{"formula": "amorphous InGaZnO₄ surface carrying 6.9 × 10¹⁴ OH/cm²", "case": "band of the Hf-O stretch of O bonded to Hf and In (mixed with the In-O stretch of O bonded to Hf and In; one mode per cell) at the reacting site after the step O-H* + O-HfCl3* → (O)2HfCl2* + HCl (earlier: HfCl4 binds at O-H and loses Cl as HCl), 1.2 nm² cell", "xc": "rev-vdW-DF2", "remark": "one small patch, and a learned potential made the glass; the product may have lower forms", "mean bond distance of the stretching bonds [angstrom]": 1.879}
{"formula": "baddeleyite-type HfO₂", "case": "pair made of a carbon-on-oxygen substitution and an yttrium-on-hafnium substitution, charge 0, spin 1/2, on the O site with 3 Hf at a mean 2.08 Å, about C1 symmetry", "xc": "DD-PBE0 on HSE06 geometries", "net unpaired spin on all carbon atoms combined [electrons]": 0.72, "net unpaired spin on all hafnium atoms combined [electrons]": 0.07, "net unpaired spin on all oxygen atoms combined [electrons]": 0.21, "net unpaired spin on all yttrium atoms combined [electrons]": 0.00}
{"formula": "initially unpassivated GaAs(110) with hydrogen adsorbed to an areal density of 17.7 atoms/nm²", "case": "removal of one surface atom as GaH2(g), 1.35 nm² cell", "xc": "HSE06//r²SCAN+rVV10", "remark": "not checked against measurements; a rebuilt layer, which a real surface needn't reach; an upper bound", "E_rem, lowest value among the sites found, any ligands sourced from the surface [eV]": 3.91}
{"formula": "interstitial O near the interface of amorphous SiO₂ on amorphous InGaZnO₄ (model 2)", "case": "4.0 Å into the amorphous InGaZnO4 from interface 2, bonded to 2 In + 1 Zn at charge +2, bonded to 2 In + 1 Zn at charge -2", "xc": "TASK", "remark": "one site in one model; the defect moves or rebonds away from this site; the same calculation in HSE06 missed its lab check", "U_eff = E(q+1) + E(q−1) − 2E(q) at q = +1 [eV]": 0.69}
{"formula": "w-Al₀.₆₇Sc₀.₃₃N(0001) capacitor (Mo(110) electrodes, shorted, V = 0)", "case": "8 cation planes thick, ordered alloy with zigzag chains of the rarer cation, bcc Mo strained to fit the film, abrupt single-domain model, with 1/3 N added for each outermost cation at its top interface, polarized away from the top interface, at the interface that the polarization points away from", "xc": "r²SCAN+rVV10", "remark": "not checked against measurements; an electrode reconstructed", "density of atomic contacts across the interface between film-side N and electrode-side Mo [per nm²]": 38.6, "shortest N(film)–Mo(electrode) distance [angstrom]": 1.96, "average N(film)–Mo(electrode) contact distance [angstrom]": 2.19, "density of atomic contacts across the interface between film-side Al and electrode-side Mo [per nm²]": 14.5, "shortest Al(film)–Mo(electrode) distance [angstrom]": 2.65, "average Al(film)–Mo(electrode) contact distance [angstrom]": 2.95}
{"formula": "Mn_Ru substitutional defect at the RuAl(110)/Ti(0001) coincidence-lattice interface", "case": "one solute atom per 1.26 nm², matched at 10:18 surface cells, rotated by 5.3°, Ti strained by -2.2% and -4.2%", "xc": "PBEsol", "remark": "the same calculation in r2SCAN missed its lab check; an idealized interface, with no sites tried inside the Ti; the conductor would break within itself first", "Rice-Wang ΔW_sep per solute, solute retained on the cleaved RuAl surface (< 0 embrittling) [eV]": -0.44}
{"formula": "NH₃* dissociation to NH₂* + H* on I/Mo(321) with 6.3 I atoms/nm²", "case": "1.11 nm² cell", "xc": "r²SCAN+rVV10//rev-vdW-DF2", "remark": "the same calculation in rev-vdW-DF2 missed its lab check on clean surfaces' barriers; the barrier may be too high, as the path starts above the reactants' lowest state; the layer rearranges into a higher form than its reference, and a lower one may exist", "barrier height from the adsorbed reactant to the transition state [eV]": 1.11, "ETS − E(separately adsorbed products) [eV]": 1.92, "change in apparent activation energy relative to the clean surface, both measured from the gas phase [eV]": 0.63}
{"formula": "gas-phase dissociative ionization e⁻ + NbPhCl4 → NbCl4 + Ph⁺ + 2 e⁻", "xc": "PBE0-D3(BJ)//ωB97X-D3(BJ)", "remark": "not checked against measurements", "thermodynamic threshold energy at 0 K [eV]": 10.32}